DFT results

Task: estimate the MS-B86bl result for K3NaAg2SbBi [P1] (remark: doubtful: it includes the strain energy of another functional's geometry).
Answer: energy relative to the Pm order with 48% unlike pairs 0.737 meV/atom